Computed values

| compound | symmetry | case | method | remark | result | observed |
|---|---|---|---|---|---|---|
| OsRuAl4(110) | C2/m, no. 12 | film thickness 5.9 Å | DFT-LDA | - | computed Eg 0.0 eV | - |
| CaMnBi2(100) | P4/nmm, no. 129 | film thickness 6.8 Å | GGA-PBE | not the ground state | γ_surf 0.6 J m-2 | - |
| Li2CaSiO4 | I-42m | neutral Ca vacancy, 32-atom cell | DFT-LDA | - | net spin magnetization integrated over the cell 1.997 Bohr magnetons; maximum local spin moment 0.206 Bohr magnetons | - |
| theta-aluminum oxide | - | neutral aluminum-site vacancy (6-fold site), 30-atom host supercell | DFT-LDA | - | net spin magnetization integrated over the cell 2.999 Bohr magnetons; maximum local spin moment 0.402 Bohr magnetons | - |
| LiTaO3 (lithium tantalate) | R-3c, no. 167 | - | GGA-PBE | - | formation energy from the elements -2.7 eV atom⁻¹ | LiTaO3 (hexagonal, R3c): formation enthalpy = -1419.2 kJ/mol (298 K) |
| FeSe (iron(II) selenide) | P4/nmm, no. 129 | two-dimensional structure, 2-layer | GGA-PBEsol | doubtful | density of states N(E) averaged over approximately EF ± 0.2 eV 0.737 states/eV per atom | - |
| beta-silicon nitride | - | neutral nitrogen-site vacancy (site 2 of 2), 28-atom host supercell | GGA-PBE | doubtful | net spin magnetization integrated over the cell 0.491 Bohr magnetons; maximum local spin moment 0.031 Bohr magnetons | - |
| Cs2Pb2IBr5 | I4/mmm, no. 139 | - | PET-OMAD-S+D3(BJ) (machine-learned potential) | - | B0 22 GPa | - |
| InSn | - | (010)-oriented film, approx. thickness: 10 Å, orientation: {110} (parent cubic basis), substitution: Al for outermost In | WC | doubtful | density of states N(E) averaged over approximately EF ± 0.2 eV 0.474 states/eV per atom | - |
| ThTl3 | - | (111)-oriented film, slab thickness of about 11 Å | rev-vdW-DF2 | doubtful | density of states N(E) averaged over approximately EF ± 0.2 eV 0.438 states/eV per atom | - |
| YCN | C2/m, no. 12 | - | GGA-PBEsol | - | V/N 14 Å3/atom | - |
| GaAlSb2(11-20) | R3m, no. 160 | film thickness 6.6 Å | DFT-LDA | - | E_vac − E_VBM 5.0 eV | - |